Calculated properties

monoclinic Cd1 I6 Sn2 (C2/m, No. 12), nanosheet, 1-layer
functional: HSE12s
ionization energy: 6.24 eV